Calculations on tetrakis(tert-butoxo)hafnium adsorbed on a full inhibitor layer of bis(dimethylamino)dimethylsilane (bound by SiMe2(NMe2)2 + H* → SiC4H12N* + C2H7N; 1.7 per nm²) on amorphous HfO2 with 6.7 OH per nm² (1.19 nm² cell) with transition-state theory on r²SCAN+rVV10 (remark: not checked against measurements; crowded by its periodic images; one patch of a glass that a learned potential made; with estimated vibrations) yield an Arrhenius activation energy for molecular desorption (250 °C) of 1.05 eV, a log10 A (s⁻¹), molecular desorption, 250 °C of 20.8, a log10 of the rate constant for non-dissociative desorption in s⁻¹ at 150 °C of 8.3, a log10 of the rate constant for non-dissociative desorption in s⁻¹ at 250 °C of 10.7 and a log10 of the rate constant for non-dissociative desorption in s⁻¹ at 350 °C of 12.3.
Calculations on wurtzite AlN co-doped with Zn (16.7% of cation sites) and Si (16.7% of cation sites) ((0001) thin film under -1% biaxial strain, one quasirandom Al32Zn8Si8N48 supercell) with r²SCAN+rVV10 yield a Bader charge of Al (average) of 2.50 e, a Bader charge of Zn (average) of 1.11 e, a Bader charge of Si (average) of 3.16 e and a Bader charge of N (average) of -2.38 e.
Calculations on gaseous Si(CH2SiMe3)Cl3 (name: trichloro(trimethylsilylmethyl)silane) with PBE0-D3(BJ)//ωB97X-D3(BJ) (remark: not checked against measurements) yield a vertical ionisation energy (VIE) of 10.10 eV, a first adiabatic ionization energy of 9.31 eV and a vertical detachment energy (VDE) of the anion of 2.61 eV.
With CCSD(T)//ωB97X-D3(BJ), we obtain for the gas-phase ion-pair formation e⁻ + OSiMe3 → SiMe3⁺ + O⁻ + e⁻ (parent molecule: trimethylsiloxyl radical) (remark: not checked against measurements) a 0 K thermochemical threshold energy of 9.76 eV.
Calculations on the CO⁺ + Ru⁻ ion-pair channel in gas-phase electron–Ru(CO) collisions with PBE0-D3(BJ)//ωB97X-D3(BJ) (remark: not checked against measurements; an atom's spin-orbit lowering may be too small) yield a 0 K thermochemical threshold energy of 15.32 eV.
Calculations on an In atom (bonded to 6 O at 2.10 to 2.39 Å) in a-InGaZnO4 (low density, 5.24 g/cc) (quenched, defect-free, sample ID 7) with r²SCAN (remark: such values missed their lab check, which had only other elements; a learned potential made the glass) yield a C_Q (e²qQ/h) of ¹¹⁵In of 140 MHz and an EFG asymmetry parameter η of 0.33.
Calculations on Mo(C6H6)(NH2)_ads → Mo(NH2)_ads + C6H6_ads on Mo2N(001) (β phase, Mo/N surface termination) with harmonic transition-state theory on optB88-vdW//rev-vdW-DF2 (remark: the same calculation in rev-vdW-DF2 missed its lab check on barriers; DFT didn't follow the whole path) yield a log10(k_f/s⁻¹) at 200 °C of 4.1, a log10(k_f/s⁻¹) at 300 °C of 5.6, a log10(k_f/s⁻¹) at 400 °C of 6.7 and a log10(k_rev/s⁻¹) at 300 °C, per site at unit coverages of 2.6.
With RPBE//PBE0-D3(BJ), we obtain for the gas-phase reaction cyclo[C(C(CH3)2)CHCHC(CH2)CHCH] → cyclo[C(C(CH2)(CH3))CHCHC(CH2)CHCH] + H a ΔH_rxn at 298 K of 265.3 kJ/mol.
With r²SCAN+rVV10, we obtain for Pca21-phase ZrO2 with Mo on 12.5% and vacancies on 6.25% of the cation sites, the vacancies compensating the dopant charge (all stresses relaxed to zero, one SQS model Zr26Mo4O64, homogeneous (not domain-wall) switching with polar and spacer layers swapped) (remark: this method missed its lab check; real films switch at far lower fields) an intrinsic coercive field for forward switching, from the steepest slope of the energy path of 9.6 MV/cm and an intrinsic coercive field for backward switching, from the steepest slope of the energy path of 7.0 MV/cm.
With r²SCAN+rVV10, we obtain for MeSO3H adsorbed on Si(100)-(2×1), with one Cl on each dimer atom (intact molecule, surface coverage 0.85 nm^-2) a minimum nonbonded O(ads)···Cl(surf) distance of 3.16 Å and a largest Δd(S-O) on adsorption of 0.010 Å.
With LAK on r²SCAN geometries, we obtain for an In atom (neighbours O at 2.04, 2.05, 2.06 and 2.07 Å; nearest metal Zn at 3.10 Å; 4.34 Å from the defect) at an O vacancy holding one H (charge 0; as H on metal; the missing O was bonded to 1 In and 3 Zn; nearest metals Zn at 1.9 Å, Zn at 2.0 Å, In at 2.2 Å, Zn at 2.2 Å and Zn at 3.1 Å) in a-In–Ga–Zn–O with cation ratio In:Ga:Zn = 5:1:6 (remark: not checked against measurements; a learned potential made the glass; it may ionize in a larger cell; the isotropic part lacks core polarization; this form is never the stable one in HSE06) a ¹¹⁵In isotropic hyperfine coupling constant of 242 MHz, a ¹¹⁵In hyperfine coupling tensor principal component (smallest in magnitude) of 238 MHz, a ¹¹⁵In HFCC (intermediate-magnitude principal component) of 238 MHz and a principal value of A(¹¹⁵In) with the largest magnitude of 249 MHz.
With r²SCAN+rVV10, we obtain for a polar Pca2_1 Hf0.5Zr0.5O2(001) slab between the (110) faces of two molybdenum electrodes shorted together (8 cation planes thick, ordered alloy, bcc Mo strained to fit the film, abrupt single-domain model, polarization counted from cubic fluorite, with 1/6 O removed for each outermost cation at its top interface, polarized toward the top interface, planes counted from the interface that the polarization points away from) (remark: not checked against measurements) an electronic density of states D(E_F) in cation layer 7 of 0.0095 per eV per cation and an electronic density of states D(E_F) in cation layer 8 of 0.19 per eV per cation.
Calculations on a Ga atom (bonded to 4 O; 3.65 Å from the defect) at an O vacancy holding one H (charge +1; as H on metal; the missing O was bonded to 3 In and 1 Ga; nearest metals In at 2.0 Å, Ga at 2.0 Å, In at 2.7 Å, In at 3.3 Å and Ga at 3.6 Å) in a-In–Ga–Zn–O with cation ratio In:Ga:Zn = 2:1:1 with r²SCAN (remark: not checked against measurements; a learned potential made the glass; without the cell's charged background, about 0.2 eV higher per unit of positive charge; with the core hole its sign may differ) yield an initial-state Ga 1s core-level shift (CLS) from the mean Ga binding energy in the defect-free film of 0.49 eV and an initial-state contribution to the Ga 1s binding energy shift, referenced to the same atom with no defect present of 0.25 eV.
With LAK on r²SCAN geometries, we obtain for heavily Hf-doped ZnO (P6₃mc) at a doping level of 5.9×10²⁰ cm⁻³ (1.39% of Zn replaced) (neutral dopants in a periodic supercell, undoped r2SCAN lattice parameters, without SOC) (remark: the same calculation in HSE06 missed its lab check) a calculated change in E_g on adding as many electrons to the undoped host in jellium of -0.009 eV, a blue shift of the absorption edge of the undoped host at the same electron concentration in jellium of 1.314 eV, an optical effective mass of the undoped host with the same number of electrons added in a jellium background of 0.469 m_0 and a Drude plasma frequency of the pristine host with the same electron concentration and a uniform compensating background of 1.86 eV.
With ωB97M-V//ωB97X-D3(BJ), we obtain for the gas-phase dissociative ionization e⁻ + FeH(CO)4 → Fe(CO)4 + H⁺ + 2 e⁻ (remark: not checked against measurements; a ground state's spin is unsure) a 0 K thermochemical threshold energy of 16.03 eV.
Calculations on the gas-phase dissociative electron attachment e⁻ + ScH(NHMe)2 → ScH(NHMe)⁻ + NHMe with PBE0-D3(BJ)//ωB97X-D3(BJ) (remark: not checked against measurements) yield a 0 K thermochemical threshold energy of 3.33 eV.
Calculations on an isolated neutral Ca–La atom pair (energies in the center-of-mass system, collision at zero impact parameter, lowest state found) with scalar-relativistic ωB97M-V (remark: not checked against measurements) yield a classical turning point at 1 eV of 2.439 Å, a classical turning point at 3 eV of 2.123 Å, a classical turning point at 10 eV of 1.801 Å, a classical turning point at 30 eV of 1.487 Å, a classical turning point at 100 eV of 1.148 Å and a classical turning point at 300 eV of 0.868 Å.
Calculations on CrB-type NiB (geometry optimized at the r²SCAN level, axis convention a < c < b) with r²SCAN + Boltzmann transport with a constant mean free path (remark: this method missed its lab check) yield an apparent carrier concentration from the magnitude of the mean Hall coefficient at 295 K of 4.08 ×10²² cm⁻³ and a μ_H(295 K) per nm of mean free path of 1.41 cm²/(V s).
Calculations on the reaction SiH2OC(CH3)(CHC(CH3)(O))* → acac* + SiH2* on Ru/Si-terminated CsCl-type RuSi(110) (acac: acetylacetonate) with rev-vdW-DF2 yield a r(O···Si) of the scissile bond in the transition structure of 2.43 Å, an abs(ν_imag) at the TS, rigid slab of 101 1/cm, a q_Bader(ads) at the TS of -0.88 e and a zero-point energy correction to the forward activation energy of -0.07 eV.
With LAK on r²SCAN geometries, we obtain for an O atom (bonded to 1 In and 3 Zn; 3.92 Å from the defect) at an O vacancy holding one H (charge -1; as H on metal; the missing O was bonded to 2 In and 2 Zn; nearest metals Zn at 1.9 Å, In at 1.9 Å, Zn at 2.3 Å, In at 2.6 Å and Zn at 3.7 Å) in a-In–Ga–Zn–O with cation ratio In:Ga:Zn = 2:1:3 (remark: such values missed their lab check; a learned potential made the glass; it may ionize in a larger cell; metals trap two of the electrons, and in HSE06 such forms are almost never as stable as charge +1) a ¹⁷O QCC (C_Q) of -1.90 MHz.
Calculations on gaseous IrBr4 (name: iridium tetrabromide) with ωB97M-V//ωB97X-D3(BJ) (remark: a ground state's spin is unsure) yield a multiplicity of the most stable spin state of 2.
Calculations on Ru(10-15) with adsorbed CHCOH with rev-vdW-DF2 (remark: this method missed its lab check on binding energies) yield a harmonic Gibbs free energy of adsorption at 10 Pa and 200 °C of -2.53 eV, a harmonic Gibbs free energy of adsorption at 10 Pa and 300 °C of -2.25 eV and a harmonic Gibbs free energy of adsorption at 10 Pa and 400 °C of -1.98 eV.
Calculations on heavily phosphorus-doped 3C-SiC (F-43m, doping concentration 1.5×10²¹ cm⁻³, 3.12% C-site substitution) (neutral dopants in a periodic supercell, undoped r2SCAN lattice parameters, without SOC) with r²SCAN (remark: the same calculation in HSE06 missed its lab check) yield an electron optical mass (pristine host, rigid-band model, same carrier concentration) of 0.372 m_0 and an unscreened plasmon energy of the undoped host at matched electron density in the rigid-band approximation (RBA) of 2.37 eV.
With transition-state theory with Eckart tunneling on r²SCAN-D4//ωB97X-D3(BJ), we obtain for the gas-phase protolysis WOCl4 + (CH3)2NNH2 → WO(CH3N(CH3)NH)Cl3 + HCl (remark: the same calculation in ωB97M-V missed its lab check on rates; overstated, as the saddle lies below the reactants) a log₁₀[k_∞(100 °C)/(cm³ molec⁻¹ s⁻¹)] of -11.9, a log₁₀[k_∞(200 °C)/(cm³ molec⁻¹ s⁻¹)] of -12.7, a log₁₀[k_∞(300 °C)/(cm³ molec⁻¹ s⁻¹)] of -13.2 and a log₁₀[k_∞(400 °C)/(cm³ molec⁻¹ s⁻¹)] of -13.5.